Within r2SCAN, YRh4Sn in F-43m, #216 is found to have an absorption cross section per unit volume of a small sphere in water from 400 to 700 nm of 15 μm²/μm³ and an absorption cross section per unit volume of a small sphere in water from 700 to 1350 nm of 3.0 μm²/μm³. Within r2SCAN, SrAuSi2 in P2_1/m, #11 is found to have an absorption cross section per unit volume of a small sphere in water from 400 to 700 nm of 14 μm²/μm³ and an absorption cross section per unit volume of a small sphere in water from 700 to 1350 nm of 5.3 μm²/μm³. CaAl in Cmcm, #63 was studied in r2SCAN, where its absorption cross section per unit volume of a small sphere in water from 400 to 700 nm equals 29 μm²/μm³ and its absorption cross section per unit volume of a small sphere in water from 700 to 1350 nm equals 4.4 μm²/μm³. Within r2SCAN, Ba2AgZn3Al4 in P-4m2, #115 is found to have an absorption cross section per unit volume of a small sphere in water from 400 to 700 nm of 17 μm²/μm³ and an absorption cross section per unit volume of a small sphere in water from 700 to 1350 nm of 6.6 μm²/μm³.